DFT results

compound	space group	case	method	remark	surface energy σ [J/m²]
wurtzite MgS	P63mc	(11-20) surface, 10.1 Å film	PET-OMAD-S (machine-learned potential)	-	0.58
Pd<sub>4</sub>AuIn	C2/m	(100)-oriented surface, film thickness 8.4 Å	r²SCAN+SOC	doubtful: it includes the strain energy of another functional's geometry	1.60
Zn<sub>2</sub>Ga<sub>2</sub>Al<sub>3</sub>	C2/m	(100)-oriented surface, film thickness 11.4 Å	r²SCAN	-	0.81
CaIn<sub>3</sub>Bi<sub>2</sub>	C2/c	(001)-oriented surface, film thickness 8.9 Å	GGA-PBEsol	doubtful: the cells may differ in a second way, such as a distortion that only some of them made, so their differences needn't come from the stated change	0.39
AgSO<sub>4</sub>	I-4	(100)-oriented surface, film thickness 8.8 Å	r²SCAN	-	0.22
Sc6GeSe2S3	C2/m	(010) surface, 11.2 Å film	GGA-PBEsol	-	1.01
ilmenite-type NaMnCl<sub>3</sub>	-	(10-11)-oriented surface, film thickness 16.2 Å	r²SCAN+rVV10	doubtful: it includes the strain energy of another functional's geometry	0.39
ScIn<sub>4</sub>N<sub>5</sub>	Cm	(010)-oriented surface, film thickness 3.5 Å	PET-OMAD-S (machine-learned potential)	-	1.27
IrPdGe	P4/nmm	(100)-oriented surface, film thickness 5.8 Å	MACE-MPA-0 (machine-learned potential)	-	1.51
K<sub>2</sub>LiInAs<sub>2</sub>	Cmce	(110)-oriented surface, film thickness 14.8 Å	PET-MAD-S 1.6 (machine-learned potential)	-	0.54
ScAlGe	Cmcm	(100)-oriented surface, film thickness 5.9 Å	GGA-PBEsol	-	1.41
Ta4FePt	P4/mcc	(101) surface, 5.9 Å film	r²SCAN	-	2.80
Ti2NAs	R3m	(11-20) surface, 6.3 Å film	r²SCAN	-	1.84
Ta<sub>4</sub>W<sub>5</sub>Mo	P4/mmm	(110)-oriented surface, film thickness 6.8 Å	EAM (force field)	-	2.24
CoAuSn<sub>4</sub>	R-3m	(10-10)-oriented surface, film thickness 7.7 Å	GGA-PBEsol	-	0.80
PtPd	P-6m2	(11-20)-oriented surface, film thickness 12.2 Å	r²SCAN	-	1.91